1T-PtSe2 (P-3m1)
functional: Boltzmann equation in r2SCAN+rVV10
remark: relaxed again to a c axis 11% longer than its try's
coherence fraction κC/(κP + κC) at room temperature from r2SCAN BTE calculations: 0.27 %
mean fractional phonon linewidth at room temperature from r²SCAN Boltzmann transport calculations: 0.31 %

Nb6PdGa (Pm-3)
functional: r2SCAN meta-GGA
calculated density: 8.82 g/cm3
formation energy with respect to competing phases: 43 meV per atom
cohesive energy (E_coh): 5.87 eV/atom
electronic DOS g(EF): 1.20 per eV per atom

H1 Na1 O8 P2 V1 (Pc)
functional: r2SCAN+U
maximum on-site magnetic moment: 0.81 μB
Js: 0.08 T
min(E_non-FM) − EFM: 1 meV per magnetic atom

Ni4 P2 Sc1 (P42/mnm)
functional: r2SCAN meta-GGA
300 K resistivity of 8-nm-wide square nanowires from r2SCAN, corrected for spin-orbit interaction where applicable: 44.2 uOhm cm
r2SCAN Drude scattering time τ of electrons at room temperature, including any SOC correction: 14.6 fs
electrical resistivity due to phonon scattering at 77 K in the Ziman approximation, using r2SCAN with any correction for spin-orbit interaction: 5.04 uOhm cm
bare plasma frequency from the r2SCAN functional, after any correction for spin-orbit effects: 2.75 eV
(1/ρ)(dρ/dT) of the phonon-limited resistivity at room temperature in r2SCAN with any SOC correction: 0.387 % per K
resistivity anisotropy ρ_max/ρ_min (r2SCAN, with any spin-orbit correction): 1.64